Simulation summary

tetragonal Ti2LiAs3 (#115) was studied in PET-OMat-S (machine-learned potential), where its shear modulus (Hill average) equals 40.36 GPa, its Young's modulus (Hill average) equals 105.7 GPa, its elastic constant C11 equals 139.8 GPa, its elastic constant C12 equals 62.64 GPa, its elastic constant C13 equals 71.66 GPa and its elastic constant C33 equals 142.2 GPa.
Within r2SCAN, tetragonal ordered Mg0.5Cd0.5Se (#122) is found to have a density of 4.446 g/cm³, a mean distance to the nearest neighbour of 2.592 Å, a lattice constant a of 6.033 Å, a lattice constant c of 12.09 Å and a mean distance from the Se site to its 4 nearest neighbours of 2.615 Å.
Within LDA, Zn3CdSSeTe2 (Cm) is found to have a volume of 25.0 Å³/atom.
monoclinic ScInCu2O4 (#10) was studied in HSE06, where its calculated band gap equals 2.72 eV.